{"compound": "CaBe2As2", "space_group": "P-3m1, #164", "system": "uniaxially strained by -2% along [0001]", "method": "GLLB-SC", "calculated minimum direct energy gap [eV]": 2.616}
{"compound": "InGa7Se4S4", "space_group": "Cm, #8", "system": "uniaxially strained by +2% along [010]", "method": "PBE+D3(BJ)", "calculated minimum direct energy gap [eV]": 0.892}
{"compound": "Ge4SSe2Te", "space_group": "Pm", "system": "+1.12% shear strain between [100] and [010]", "method": "rSCAN", "calculated minimum direct energy gap [eV]": 0.791}
{"compound": "Li4NCl", "space_group": "R-3m", "system": "-2% biaxial strain in the (0001) plane", "method": "HSE06@PBE", "calculated minimum direct energy gap [eV]": 3.169}